| Formula | Space group | Case | Theory | Result |
|---|---|---|---|---|
| AgAl4 | R-3m | - | r²SCAN+D3(BJ) | density of states within about 0.2 eV of the Fermi level 0.292 states/eV per atom |
| Sn4SiCGe4 | P1, #1 | under 1 GPa pressure | DFT-r2SCAN | longest distance from C to its first shell of neighbours 1.893 Å; change in volume -1.364 % |